Computed values

TlSnCl$_3$ (thallium trichlorostannate) (R-3) / DFT-r2SCAN / r²SCAN bandgap excluding SOC: 3.72 eV
Ba$_2$Te$_2$S$_5$ (P-1) / DFT-r2SCAN / r²SCAN bandgap excluding SOC: 0.76 eV
RbSi$_3$As$_3$ (Pbam) / DFT-r2SCAN / r²SCAN bandgap excluding SOC: 1.61 eV
Na5ReN4 (Pmmn) / DFT-r2SCAN / r²SCAN bandgap excluding SOC: 2.47 eV
WO3 (P63cm) / DFT-r2SCAN / r²SCAN bandgap excluding SOC: 2.40 eV; vs measured: WO3 (phase not stated): band gap = 2.7 eV (indirect, approximate)
C$_7$H$_{11}$Cl$_4$N$_2$Sb (C2/c) / DFT-r2SCAN / r²SCAN bandgap excluding SOC: 3.37 eV
Pb$_4$VO$_5$(BO$_3$) (P2$_1$/c) / DFT-r2SCAN / r²SCAN bandgap excluding SOC: 3.18 eV
BaPbCd$_2$F$_8$ (I-4m2) / DFT-r2SCAN / r²SCAN bandgap excluding SOC: 4.28 eV
LuYO$_3$ (P6$_3$/mmc) / DFT-r2SCAN / r²SCAN bandgap excluding SOC: 3.66 eV
SrBO$_2$(OH) (P2$_1$/c) / DFT-r2SCAN / r²SCAN bandgap excluding SOC: 5.07 eV
Cs$_3$TaTe$_4$ (I-43m) / DFT-r2SCAN / r²SCAN bandgap excluding SOC: 1.82 eV
RaLa2H8 (Immm) / DFT-r2SCAN / r²SCAN bandgap excluding SOC: 2.01 eV
Ba$_2$PaIrS$_6$ (Fm-3m) / DFT-r2SCAN / r²SCAN bandgap excluding SOC: 1.37 eV
CH3Cl (Cmc21) / DFT-r2SCAN / r²SCAN bandgap excluding SOC: 6.09 eV
Ca$_2$NF (calcium nitride fluoride) (Fd-3m) / DFT-r2SCAN / r²SCAN bandgap excluding SOC: 2.28 eV
C$_{32}$H$_{26}$N$_2$ (P-1) / DFT-r2SCAN / r²SCAN bandgap excluding SOC: 2.42 eV